Calculated properties

compound & symmetry & system & functional & remark & result \\
\hline
a-InGaZnO (In:Ga:Zn = 4:1:1) & - & O atom (neighbours Zn at 1.94 Å (which has 3 O), In at 2.14 Å (6 O), In at 2.14 Å (6 O); 2.99 Å from the defect) at an O vacancy with one H 2.9 Å away (charge -1; as H on metal; the missing O was bonded to 3 In and 1 Zn; the metals nearest to the vacant site are In at 1.9 Å, In at 2.1 Å, Zn at 2.2 Å, In at 2.2 Å and In at 3.6 Å) & LAK ΔSCF on r2SCAN geometries & not checked against measurements; a learned potential made the glass; it may ionize in a larger cell; metals trap two of the electrons, and in HSE06 such forms are almost never as stable as charge +1; without the cell's charged background, about 0.2 eV higher per unit of positive charge & O 1s core-level binding energy shift relative to the O average in the defect-free film -0.72 eV \\
Si(111) with a full top-site H termination (one H per top Si atom) after adsorbing 3.5 H per nm² & - & removal of one surface atom as SiH3(g), 1.15 nm² cell & HSE06//r2SCAN+rVV10 & not checked against measurements; a rebuilt layer, which a real surface needn't reach; an upper bound & E_removal (easiest site found, any ligands from the surface) 2.93 eV \\
amorphous In-Ga oxide (In:Ga = 1:1) & - & O atom (bonded to 2 In and 2 Ga; 3.23 Å from the defect) at interstitial H (charge -1; as H on metal; nearest metals Ga at 1.8 Å, In at 2.1 Å, In at 2.3 Å, In at 3.0 Å and Ga at 3.3 Å) & DFT-r2SCAN & such values missed their lab check; a learned potential made the glass; usually not the lowest form at this charge & ¹⁷O quadrupole coupling constant (C_Q) 2.45 MHz; EFG asymmetry parameter η 0.44 \\
a single Nb adatom on Fe(100) & - & - & RPBE & functionals disagree on its spin & energy change upon incorporation by exchange with a surface atom -0.521 eV \\
acetic acid adsorbed on bare β-Si3N4(10-10) & - & coverage 0.76 per nm², intact & r2SCAN+rVV10 & at best metastable, as a reacted form is lower in r2SCAN+rVV10; a bond of the surface opens & deformation energy of the substrate 1.70 eV; ΔE_def of the adsorbate 3.75 eV; ΔE_int of the deformed adsorbate and slab -8.28 eV; nonlocal dispersion contribution to the adsorption energy -0.21 eV \\
monoclinic ZrO2 & P21/c & interstitial Ni, charge +2, no free-carrier scattering, 1e20 defects/cm³, averaged over directions & PBEsol (partly with r2SCAN force constants) + T-matrix and Boltzmann transport & the same calculation in r2SCAN missed its lab check on dopants that give free carriers; the defect's scattering is probably a little low; the host's anharmonic force constants fit less well than usual & lattice contribution to thermal conductivity at 300 K including boundary scattering with Lb = 20 nm 4.61 W/m-K; lattice contribution to thermal conductivity at 300 K including boundary scattering with Lb = 100 nm 6.64 W/m-K; lattice contribution to thermal conductivity at 300 K including boundary scattering with Lb = 1000 nm 8.68 W/m-K \\
AlN(10-10) passivated with one OH group on every outermost Al and one H atom on every outermost N & - & band of the N-H stretch of weakly hydrogen-bonded NH bonded to three Al (the lower in wavenumber of 2 such; one mode per cell) at the reacting site after the step O-H* + MoO2Cl2 → O-MoO2Cl* + HCl, 0.9 nm² cell & DFT-PBEsol & not checked against measurements; the product may have lower forms; rough, from few k-points & total in-plane IR intensity per cell (both components added) 120 km/mol \\
uncovered, distorted (100) face of TaN in its cubic phase & - & C atom (in CH3; bonded to 3 H, and to Ta of the surface) of reacted CH3F (split into CH3 (on Ta) and F (on Ta)), coverage 0.65 per nm² & PBEsol ΔSCF on r2SCAN+rVV10 geometries & its lab check passed, but had no case like this; the thin slab distorts; the surface is metastable, as it has a lower form; the slab is probably too thin, so it may be 0.4 eV off; other products may be lower & C 1s core-level binding energy relative to EF (calibrated against one experimental peak) 283.14 eV \\
a shorted capacitor of wurtzite Al0.86Sc0.14N (0001) between Rh(111) electrodes & - & 8 cation planes thick, ordered alloy with zigzag chains of the rarer cation, fcc Rh strained to fit the film, abrupt single-domain model & PBEsol with a finer k-mesh on r2SCAN+rVV10 geometries & the same calculation in HSE06 missed its lab check & conduction-band offset from the electrode Fermi level (P away from the interface) 1.91 eV; electron Schottky barrier height with polarization pointing toward the interface 2.01 eV; hole injection barrier at the electrode from which the polarization points away 1.46 eV; p-type SBH (polarization into the interface) 1.36 eV \\
monoclinic HfO2 & - & substitutional Ca impurity at the Hf site (Ca_Hf), charge -1, spin 1/2, about C1 symmetry, nucleus: Hf with 7 O at 2.05 to 2.24 Å, 3.84 Å from the atom with the most spin & PBEsol on HSE06 geometries & this charge is never the stable one; the isotropic part lacks core polarization & isotropic hyperfine coupling constant of ¹⁷⁷Hf -3.64 MHz; ¹⁷⁷Hf anisotropic hyperfine parameter b (A∥ = a + 2b) -0.06 MHz \\
diffusion of the Si self-interstitial along the coincidence interface of C54 TiSi2(001) with N-terminated TiN(111) & - & matched at 7:19 surface cells, rotated by 4.2°, TiN strained by -3.1% and -3.6%, with a the shortest axis and c the longest & RPBE & the same calculation in r2SCAN missed its lab check; an idealized interface & ΔEm ([110]) 1.01 eV; migration energy in the plane, orthogonal to [110] 1.01 eV; migration barrier along the easiest direction, referenced to bulk 0.92 eV; migration barrier in the easiest direction minus the bulk's, plus the segregation energy -1.05 eV \\
a-InGaZnO (In:Ga:Zn = 1:3:6) & - & Zn atom (bonded to 4 O at 1.94 to 2.04 Å), defect-free, quenched sample 7 & HSE06 on r2SCAN geometries & such values missed their lab check; a learned potential made the glass & ⁶⁷Zn NMR quadrupolar coupling parameter C_Q 22.9 MHz \\
antiparallel bilayer of GaSe-type InS on SnSe2 midway between AbC AccA and AbC BaaB stacking & - & sites lettered from the bottom, anions in capitals, strained to a common lattice & HSE06-D3(BJ) on r2SCAN+rVV10 geometries & not checked against measurements; sensitive to the layer spacing, which this method didn't relax & energy relative to AbC AccA stacking 26.16 meV per unit cell \\
IrSi & Pnma & Mg on Ir's site, rich limits set by the pure elements or spontaneous vacancies, ignoring other compounds & DFT-r2SCAN & not checked against measurements & solution energy of Mg under Ir-rich conditions, relative to bulk Mg 0.70 eV; solution energy of Mg under Si-rich conditions, relative to bulk Mg -0.77 eV \\
Be-substituted Zn0.67Mg0.33O in the rocksalt structure (Be cation-site fraction 4.17%) & - & stress-free, one quasi-random Zn30Mg16Be2O48 cell & DFT-PBEsol & the same calculation in r2SCAN+rVV10 missed its lab check & relative energy with respect to the wurtzite phase 103.4 meV per formula unit \\
C diffusion along the Σ13 (320)[001] symmetric tilt grain boundary in fcc Cu & - & - & DFT-r2SCAN & this method missed its lab check & diffusion activation energy along [001], including any defect formation 0.75 eV; diffusion activation energy along [2-30], including any defect formation 1.23 eV; activation energy difference relative to bulk diffusion, along the easiest direction -0.41 eV; Qgb,min − Q_bulk + E_seg -1.11 eV \\